Calculated properties

Formula	Space group	Method	Remark	Result
NpAgLi2S4	P2/m	r2SCAN	-	Fermi-level DOS including spin-orbit effects 0.23 per eV per atom
Rb3Pa2H2O5	I4/mmm	r2SCAN	-	Fermi-level DOS including spin-orbit effects 0.83 per eV per atom
Ru5Hf2B2Sb	P4/mbm	r2SCAN	-	Fermi-level DOS including spin-orbit effects 0.29 per eV per atom
AuNbTa2	Cmmm	r2SCAN	-	Fermi-level DOS including spin-orbit effects 0.72 per eV per atom
Y4SbAs3	Cmmm	r²SCAN+rVV10	-	Fermi-level DOS including spin-orbit effects 0.09 per eV per atom
SnIr3Ca2	R-3m	r2SCAN	-	Fermi-level DOS including spin-orbit effects 0.93 per eV per atom
CuAgSb	F-43m	r2SCAN	-	Fermi-level DOS including spin-orbit effects 0.33 per eV per atom
Ir2SrSb2	P4/nmm	r2SCAN	-	Fermi-level DOS including spin-orbit effects 0.45 per eV per atom
Pr5Sn3	P63/mcm	r2SCAN	4f levels left out	Fermi-level DOS including spin-orbit effects 0.77 per eV per atom
IrScLa	P4/nmm	r2SCAN	-	Fermi-level DOS including spin-orbit effects 1.05 per eV per atom; atomization energy per atom with SOC 5.51 eV atom⁻¹
Sn2PdTi8	C2/m	r2SCAN	-	Fermi-level DOS including spin-orbit effects 0.86 per eV per atom
Al2Au4Ca	I4/mmm	r2SCAN	-	Fermi-level DOS including spin-orbit effects 0.29 per eV per atom